DFT results

With optB88-vdW//rev-vdW-DF2, we obtain for N2O* → N2* + O* on Ru(0001) already carrying 5.9 × 10¹⁴ Cl adatoms/cm² (slab cell with a surface area of 1.02 nm²) (remark: not checked against measurements) a reaction energy E_rxn, non-interacting separate adsorbates of -3.02 eV.
Calculations on CHCCHCC(ad) → CCCHCC(ad) + H(ad) on Al/Co-terminated CoAl(110) precovered with 4.4 × 10¹⁴ O atoms/cm² (slab cell with a surface area of 0.91 nm²) with RPBE//rev-vdW-DF2 (remark: not checked against measurements; the layer rearranges into a lower form than its reference) yield a reaction energy E_rxn, non-interacting separate adsorbates of -0.12 eV.
With optB88-vdW//rev-vdW-DF2, we obtain for detachment of the CCHCHCHCHCH ring from W(cyclo[CCHCHCHCHCH])(C6H6)* on W(110), with the ring and W(C6H6) both remaining adsorbed (remark: this method puts whole depositions too far uphill; an adsorbate's ring lies on the surface, and has nearly left its metal) a reaction energy E_rxn, non-interacting separate adsorbates of 0.33 eV.
Calculations on the reaction Al(hfac)* → Al* + hfac* on Al-terminated θ-CuAl2(001) precovered with 8.2 F per nm² (1.83 nm² cell, hfac: hexafluoroacetylacetonate) with RPBE//rev-vdW-DF2 (remark: this method puts whole depositions too far uphill; the surface itself rearranges; the layer rearranges into a lower form than its reference; an adsorbed state may be short-lived; may include a further rebuilding of the surface) yield a reaction energy E_rxn, non-interacting separate adsorbates of 0.54 eV.
With r²SCAN+rVV10, we obtain for the reaction O-SnMe(NMe2)2* + O3 → O-Sn(NMe2)2(OOOMe)* (oxidant's insertion; following O-H* + SnMe(NMe2)3 → O-SnMe(NMe2)2* + HNMe2; the grafted Sn is bonded to one O of the surface) on α-cristobalite SiO2(101) terminated by 4.9 non-geminal single silanol groups per nm² (in-plane supercell area 1.63 nm²) (remark: not checked against measurements) a ΔE_rxn from the separated reactants to the product of -2.48 eV.
Calculations on the reaction CHCCHC* → CCHCC* + H* on Ir(100) with rev-vdW-DF2 (remark: not checked against measurements) yield a reaction energy E_rxn, non-interacting separate adsorbates of 0.35 eV.
Calculations on the reaction Al-O + CH3OH → Al-OCH3 + H-O of one molecule with one Al-O bond in LaAlO3 in the amorphous state (local environment of one typical 1.72 Å bond: 4 O around the attacked Al, 1 Al and 2 La around the leaving O, whose remaining bonds make 127° and 127° with that bond) with rev-vdW-DF2 on r²SCAN+rVV10 geometries (remark: the same calculation in r2SCAN+rVV10 missed its lab check on reaction energies; a learned potential made the glass; other bonds change too; the search is unsure in glasses with a metal; the molecule splits at another bond first; the attacked bond doesn't fully break) yield an energy of reaction from the separated gas molecule and glass, negative when energetically favored of 2.15 eV.
With rev-vdW-DF2//r²SCAN+rVV10, we obtain for the ligand transfer F* + AlCl(CH3)2 → CH3* + AlFCl(CH3), which hands CH3 to a top Zr atom (originally bonded to 5 F and 3 O; already with 2 CH3 in place of as many F) on fluorinated m-ZrO2(-111) with 18.0 F/nm² (1.33 nm² slab cell) (remark: not checked against measurements; a surface atom is also pulled from its site; the starting surface has a lower form; the surface is metastable, as it has a lower form) an energy change of reaction, separated reactants to products after desorption of 0.98 eV, a reaction energy to the adsorbed products, referenced to the separated reactants, excluding desorption of -0.89 eV and a ΔE_des of the gaseous product of 1.87 eV.
Calculations on the conversion of adsorbed CH3C and adsorbed oxygen into adsorbed CH2C and adsorbed OH on Rh(100) with RPBE//rev-vdW-DF2 (remark: not checked against measurements) yield a reaction energy E_rxn, non-interacting separate adsorbates of 0.13 eV.
With r²SCAN+rVV10//rev-vdW-DF2, we obtain for the reaction Al(MeCp)(CH3)2* → Al(MeCp)(CH3)* + CH3* on Al-terminated D023-ZrAl3(110) (remark: this method puts whole depositions too far uphill) a reaction energy E_rxn, non-interacting separate adsorbates of 0.01 eV.
Calculations on the etch step (*Si)2(*SiH)CH + H2O2(g) → (*Si)(*SiH)CH(OH) + *Si(OH) (H2O2 breaking the C-Si back bond; C in place of the reacting Si atom) on Si(100)-(2×1), with one H on each dimer atom (1.18 nm² cell) with r²SCAN+rVV10 (remark: not checked against measurements) yield a reaction energy ΔE_r (product relative to isolated reactants) of -2.77 eV.
Calculations on the reaction Si2H6* + F* → SiH3SiH2* + HF* on Mo(321) precovered with 10.8 F per nm² (1.11 nm² cell) with optB88-vdW//rev-vdW-DF2 (remark: not checked against measurements; an adsorbate has partly split; an adsorbed state may be short-lived; it may split as it lands) yield a reaction energy E_rxn, non-interacting separate adsorbates of 0.60 eV.
Calculations on the reaction NiCp(NO)* + H* → Ni(NO)* + CpH* on Ni/Si-terminated NiSi(010) (axes b < a < c) with r²SCAN+rVV10//rev-vdW-DF2 (remark: this method puts whole depositions too far uphill) yield a reaction energy E_rxn, non-interacting separate adsorbates of -0.62 eV.
Calculations on the reaction Si-O + NH3 → Si-NH2 + H-O of one molecule with one Si-O bond in BSG (Si30B8O72, B:Si = 4:15) (mean value for 3 representative bonds) with rev-vdW-DF2 on r²SCAN+rVV10 geometries (remark: the same calculation in r2SCAN+rVV10 missed its lab check on reaction energies; the glass is a bond-switching model) yield an energy of reaction from the separated gas molecule and glass, negative when energetically favored of 0.91 eV.
Calculations on Al–Cl bond cleavage (Al(Me-amd)Cl* → Al(Me-amd)* + Cl*) on the Al/Ru termination of RuAl(110) (Me-amd: N,N'-dimethylacetamidinate) with r²SCAN+rVV10//rev-vdW-DF2 (remark: this method puts whole depositions too far uphill; the slab's lower magnetic state isn't used) yield a reaction energy E_rxn, non-interacting separate adsorbates of 0.11 eV.
With rev-vdW-DF2, we obtain for the reaction CHNH* → HCN* + H* on Al/Cu-terminated η2-CuAl(001) (axes b < c < a) (remark: not checked against measurements) a reaction energy E_rxn, non-interacting separate adsorbates of 0.70 eV.
With HSE06-D3(BJ)//r²SCAN+rVV10, we obtain for the etch step *Ga + *NH2 + HI(g) → *Ga-I + NH3(g) (HI turning NH2 into NH3) on (10-10) surface of GaN with one NH2 bonded to each outermost gallium atom and one H to each outermost nitrogen atom (A_cell = 0.99 nm²) (remark: not checked against measurements) a ΣE(isolated products) − ΣE(isolated reactants) of -1.25 eV and a reaction energy ΔE at the most favourable site found (isolated reactants to isolated products) of -1.35 eV.
With HSE06-D3(BJ)//r²SCAN+rVV10, we obtain for the reaction O-H* + NiCp2 → O-Ni(C5H5)* + CpH (first ligand exchange) on hydroxylated monoclinic HfO2(-111) surface with terminal and bridging OH densities of 2.3 and 2.3 nm⁻², respectively (in-plane supercell area 1.31 nm²) (remark: not checked against measurements; a structure isn't fully relaxed) an energy change on going from the separated reactants to the separated products of 0.17 eV and an energy of desorption of the gaseous product of 0.66 eV.
With RPBE//rev-vdW-DF2, we obtain for SiClCH3* dissociation into CH3* + SiCl* on the silicon-terminated (210) surface of HfSi (b < c < a setting) (remark: not checked against measurements) a reaction energy E_rxn, non-interacting separate adsorbates of 1.06 eV.
Calculations on OH* → H* + O* on Hf/N-terminated HfN(100) with rev-vdW-DF2 (remark: not checked against measurements) yield a reaction energy E_rxn, non-interacting separate adsorbates of 0.21 eV.
With rev-vdW-DF2//r²SCAN+rVV10, we obtain for the etch step *TiF2 + HF(g) → *TiF2-F + H (on 1 F) (HF splitting its H-F bond; once the site has reacted with 2 HF) on pristine anatase TiO2(001) (1.28 nm² slab cell) (remark: not checked against measurements; other bonds change too; the product isn't quite the equation's; the surface is metastable, as it has a lower form) a ΔE from the separated reactants to the product of -0.67 eV.
Calculations on the reaction N-SiH(NMe2)2* + N → N-SiH(NMe2)(NMeCH2)* + NH (hydrogen abstraction by a radical; following N-H* + SiH(NMe2)3 → N-SiH(NMe2)2* + HNMe2; the grafted Si is bonded to one NH of the surface) on β-Si3N4(0001) with 6.0 NH2 and 6.0 NH per nm² (1.50 nm² cell) with r²SCAN+rVV10 (remark: not checked against measurements) yield a final-state energy with the by-product desorbed, referenced to the isolated reactants of 0.40 eV, a ΔE_rxn from separated reactants to products still adsorbed on the surface of 0.01 eV and a volatile by-product desorption energy of 0.39 eV.
With ωB97M-V//r²SCAN+rVV10, we obtain for the reaction O-Sn(iPr)(NMe2)2* + H2O → O-Sn(iPr)(NMe2)(OH)* + HNMe2 (co-reactant's ligand exchange; following O-H* + Sn(iPr)(NMe2)3 → O-Sn(iPr)(NMe2)2* + HNMe2; the grafted Sn is bonded to one O and two OH of the surface) on hydroxylated β-Ga2O3(010), with 5.8 terminal OH and 5.8 bridging OH per nm² (1.37 nm² cell) (remark: not checked against measurements; other bonds change too; the reference surface relaxed to a lower form) an energy change on going from the separated reactants to the separated products of 0.41 eV and an energy of desorption of the gaseous product of 0.73 eV.
Calculations on the reaction Si-O + HF → Si-F + H-O of one molecule with one Si-O bond in Y2Si2O7 in the amorphous state (one representative site, d(Si–O) = 1.67 Å, ∠Si–O–Si = 123°, attacked Si bound to 4 O, leaving O to 2 Si) with r²SCAN on r²SCAN+rVV10 geometries (remark: the same calculation in r2SCAN+rVV10 missed its lab check on reaction energies; a learned potential made the glass; other bonds change too; the search is unsure in glasses with a metal) yield an energy of reaction from the separated gas molecule and glass, negative when energetically favored of 0.35 eV.
With r²SCAN on r²SCAN+rVV10 geometries, we obtain for the reaction Se-Se + HF → Se-F + H-Se of one molecule with one Se-Se bond in As2Se3 in the amorphous state (mean value for 3 representative bonds) (remark: the same calculation in r2SCAN+rVV10 missed its lab check on reaction energies; a learned potential made the glass; many such bonds gave no path; at some sites the attacked bond doesn't fully break) an energy of reaction from the separated gas molecule and glass, negative when energetically favored of 1.43 eV.
Calculations on the reaction Zr(cyclo[C(CH2)CHCHCHCH])* → Zr* + cyclo[C(CH2)CHCHCHCH]* on Si-terminated ZrSi2(021) (axes c < a < b) with r²SCAN+rVV10//rev-vdW-DF2 (remark: this method puts whole depositions too far uphill) yield a reaction energy E_rxn, non-interacting separate adsorbates of 1.54 eV.
Calculations on CH3C(CH)O* dissociation into CH3CO* and CH* on Pt(111) with RPBE//rev-vdW-DF2 (remark: not checked against measurements) yield a reaction energy E_rxn, non-interacting separate adsorbates of -0.52 eV.
Calculations on the elementary step SiCl2OC(CH3)(CHC(CH3)(O))* → acac* + SiCl2* over the Co/Si-terminated CoSi2(110) slab (acac: acetylacetonate) with optB88-vdW//rev-vdW-DF2 (remark: not checked against measurements) yield a reaction energy E_rxn, non-interacting separate adsorbates of 0.23 eV.
With RPBE//rev-vdW-DF2, we obtain for the reaction SiHCl3* → SiHCl2* + Cl* on Si-terminated PtSi(011) (axes b < a < c) precovered with 3.8 CH3 per nm² (slab cell with a surface area of 1.58 nm²) (remark: not checked against measurements) a reaction energy E_rxn, non-interacting separate adsorbates of -1.22 eV.
With rev-vdW-DF2, we obtain for the reaction CoCp(CO)2* + O* → Co(CO)2* + cyclo[CH(O)CHCHCHCH]* on Co(0001) (remark: this method puts whole depositions too far uphill) a reaction energy E_rxn, non-interacting separate adsorbates of 1.07 eV.
Calculations on the reaction Ti(N(CH3)2)3(Cp)* + H* → Ti(N(CH3)2)2(Cp)* + HN(CH3)2* on Si/Ti-terminated C54-TiSi2(131) (axes a < b < c) with r²SCAN+rVV10//rev-vdW-DF2 (remark: this method puts whole depositions too far uphill; an adsorbate's ring lies on the surface, and has nearly left its metal) yield a reaction energy E_rxn, non-interacting separate adsorbates of -2.67 eV.
Calculations on cyclo[C(CH3)(NCH3)N(CH3)Si]* → SiN(C(CH3)(NCH3))(CH3)* over the (111)-oriented Ni surface with r²SCAN+rVV10//rev-vdW-DF2 (remark: not checked against measurements; a bond is so stretched that an adsorbate may be little more than its pieces) yield a reaction energy E_rxn, non-interacting separate adsorbates of -0.52 eV.